## Cr4Te3Se5 (space group R3)
HSE06 hybrid DFT results
electronic density of states near the Fermi level (within about 0.4 eV): 0.240 states/eV per atom
spin polarization near E_F: 95.67 %
largest local spin magnetic moment μ_spin: 3.647 μ_B

## Pd4PtTa (space group P2/m, no. 10)
r2SCAN meta-GGA results
electronic density of states near the Fermi level (within about 0.4 eV): 0.552 states/eV per atom
highest Γ-point phonon frequency of the simulation cell: 215.6 1/cm

## Al2NiSc (space group P4/mmm, no. 123)
DFT-LDA results
electronic density of states near the Fermi level (within about 0.4 eV): 0.668 states/eV per atom

## In8Au2PdNi (space group I4/mmm, no. 139)
DFT-LDA results
electronic density of states near the Fermi level (within about 0.4 eV): 0.380 states/eV per atom